Computed values

| Crystal | Space group | Method | off-diagonal fraction κOD/κL at 300 K (BTE, r2SCAN) [%] | r2SCAN Boltzmann-transport lattice thermal conductivity anisotropy (highest/lowest direction) at 300 K | 300 K lattice thermal conductivity (LTC) in the lowest-κ direction from r2SCAN Boltzmann transport calculations [W/m-K] | Mean fractional phonon linewidth ⟨Γ/ω⟩ at T = 300 K from r²SCAN [%] | Average lattice thermal conductivity at 300 K from the Boltzmann transport equation with r2SCAN [W/m-K] |
|---|---|---|---|---|---|---|---|
| Nd2O3 | P-3m1, trigonal | Boltzmann equation in r2SCAN | 5.20 | 1.05 | 5.21 | 3.0 | 5.39 |